DFT results

formula, symmetry, theory, volume [Å³/atom]
Ta2ScK3O8, P-3m1, r2SCAN, 16
Cu3SiSe2S2, C2, r2SCAN, 19